First-principles data

At the hybrid DFT (HSE06) level, neutral antisite La on the Zn sublattice in La₄Zn₂In in R3̄m (28-atom supercell, elemental reference states) (remark: doubtful: it includes the strain energy of another functional's geometry) shows an E_form of 1.43 eV. According to DFT (r2SCAN), Rh at the Cd position in chalcopyrite CdSnAs₂ in I4̄2d (1 of 8 replaced) has a lattice parameter a of 6.137 Å, a cell parameter along the c axis of 11.88 Å, an average nearest-neighbor distance at the 4-coordinate dopant site of 2.377 Å and an atomic volume change ΔΩ/Ω_0 of -1.579 %. At the hybrid DFT (HSE06) level, a neutral Au vacancy in Sr2AuSb in Fm-3m (32-atom cell) shows a largest atomic spin magnetic moment of 0.033 μ_B. According to DFT (PBEsol), Zn4Al in R-3m has a volume of 14.6 Å³ per atom.